PBEsol0 run on AlSiP [R3m, #160], +0.75% biaxial strain in the (11-20) plane finished: calculated band gap Eg = 2.35 eV
DD-PBE0 run on LaLuCu2O2Te2 [P4mm, #99] finished: calculated band gap Eg = 1.86 eV
PBEsol run on Au [R-3m, #166] finished: calculated band gap Eg = 0.00 eV; vs experimental value: Au (Fm-3m): band gap 0 eV (a metal, no gap)
PBEsol run on orthorhombic LaYO3 [Pnma], at 3 GPa finished: calculated band gap Eg = 4.38 eV
OFR2 run on FeRuB2 [Imm2, #44] finished: calculated band gap Eg = 0.00 eV
rVV10 run on InGaSe2 [P3m1], at 0.5 GPa finished: calculated band gap Eg = 0.00 eV
MS0 run on Al4SnO8 [C2/m, #12] finished: calculated band gap Eg = 4.31 eV
B1WC run on AlN [Fm-3m, #225] finished: calculated band gap Eg = 6.01 eV; vs experimental value: AlN (phase not stated): band gap 6.2 eV (298 K, second group's measurement, ±0.1 eV, optical absorption)